Computed values

[SG4] In3Zr (Fmmm): volume per atom = 21.8 Å³ per atom
[SCAN+rVV10] Zr4N (Cmmm): volume per atom = 19.4 Å³ per atom